| formula | symmetry | method | GH [GPa] | E_VRH [GPa] | polycrystalline Poisson's ratio ν (Hill average) | vL (polycrystal) [km s⁻¹] | isotropic aggregate VS [km s⁻¹] | Debye temperature derived from elastic moduli [K] |
|---|---|---|---|---|---|---|---|---|
| Hf2Zr4CoSn2 | Amm2 | MACE-MPA-0 (machine-learned potential) | 46.17 | 121.5 | 0.316 | 4.380 | 2.271 | 274.4 |